DFT results

AgSc2PuO8 in C2/m by r2SCAN => unsigned on-site spin magnetic moment (Pu, w/ SOC) 0.94 μ_B